Simulation summary

[DD-PBE0] interstitial hydrogen in amorphous indium zinc oxide (In:Zn = 1:2), site-averaged (remark: a learned potential made the glass; not checked against measurements; some of its traps are shallow in r2SCAN, and may ionise in a larger cell): formation energy difference ΔEf (OH adjacent to two trapped electrons − hydride, q = -1) = -0.26 eV
[HISS] interstitial hydrogen in amorphous indium gallium oxide (In:Ga = 1:2), site-averaged (remark: a learned potential made the glass; not checked against measurements; some of its traps are shallow in r2SCAN, and may ionise in a larger cell): formation energy difference ΔEf (OH adjacent to two trapped electrons − hydride, q = -1) = -0.21 eV
[HSE06 (relaxed in HSE06)] H interstitial in 2:1:1 (In:Ga:Zn) amorphous In-Ga-Zn oxide, site-averaged (remark: a learned potential made the glass; not checked against measurements; some of its traps are shallow in r2SCAN, and may ionise in a larger cell): formation energy difference ΔEf (OH adjacent to two trapped electrons − hydride, q = -1) = -0.49 eV
[r2SCAN meta-GGA] interstitial H in amorphous In-Ga-Zn oxide (In:Ga:Zn = 2:3:1), mean over sites (remark: a learned potential made the glass; not checked against measurements; some of its traps are shallow in r2SCAN, and may ionise in a larger cell): formation energy difference ΔEf (OH adjacent to two trapped electrons − hydride, q = -1) = -0.27 eV
[HSE06 (relaxed in HSE06)] interstitial hydrogen in amorphous indium zinc oxide (In:Zn = 1:5), site-averaged (remark: a learned potential made the glass; not checked against measurements; some of its traps are shallow in r2SCAN, and may ionise in a larger cell): formation energy difference ΔEf (OH adjacent to two trapped electrons − hydride, q = -1) = -0.20 eV
[HSE06 hybrid DFT] H interstitial in 5:1:3 (In:Ga:Zn) amorphous In-Ga-Zn oxide, site-averaged (remark: a learned potential made the glass; not checked against measurements; some of its traps are shallow in r2SCAN, and may ionise in a larger cell): formation energy difference ΔEf (OH adjacent to two trapped electrons − hydride, q = -1) = -0.53 eV
[DD-PBE0] interstitial H in amorphous InGaZnO4 of low density (5.24 g/cm³), mean over sites (remark: a learned potential made the glass; not checked against measurements; some of its traps are shallow in r2SCAN, and may ionise in a larger cell): formation energy difference ΔEf (OH adjacent to two trapped electrons − hydride, q = -1) = -0.57 eV